Calculations on a vacuum-separated ZrO₂ (100) slab containing 6 cation planes and constructed from the antipolar orthorhombic structure (space group Pbca) (Miller indices referred to a 10.1 × 5.3 × 5.1 Å cell, under +3% biaxial strain, clean surfaces) with r²SCAN+rVV10 (remark: not checked against measurements; it may have no barrier to the lower form; only metastable) yield an interlayer spacing between cation layers 1 and 2 (numbered from the surface, averaged over both faces) of 2.185 angstrom, an interlayer spacing between cation layers 2 and 3 (numbered from the surface, averaged over both faces) of 2.668 angstrom and an interlayer spacing between cation layers 3 and 4 (numbered from the surface, averaged over both faces) of 2.230 angstrom.

Calculations on a freestanding (111)-oriented Hf₀.₅Zr₀.₅O₂ thin film 5 cation layers thick, cut from the ferroelectric orthorhombic Pca2_1 phase (polarization along c, alternating Hf and Zr planes, 1 F⁻ adsorbed on the positive surface and as many O replaced by F on the negative surface per 45 Å² cell) with r²SCAN+rVV10 (remark: not checked against measurements) yield a d_1,2 (cation layers numbered from the P+ surface) of 2.955 angstrom, a d_2,3 (cation layers numbered from the P+ surface) of 2.944 angstrom, a d_3,4 (cation layers numbered from the P+ surface) of 2.952 angstrom and a d_4,5 (cation layers numbered from the P+ surface) of 2.937 angstrom.

With r²SCAN+rVV10, we obtain for a slab model of the monoclinic HfO₂ (001) surface (P21/c, free-standing, 6 cation layers) (in-plane lattice: relaxed, reference area: as cut, surfaces: bare) (remark: not checked against measurements) an interlayer spacing between cation layers 1 and 2 (numbered from the surface, averaged over both faces) of 2.597 angstrom, an interlayer spacing between cation layers 2 and 3 (numbered from the surface, averaged over both faces) of 2.704 angstrom and an interlayer spacing between cation layers 3 and 4 (numbered from the surface, averaged over both faces) of 2.616 angstrom.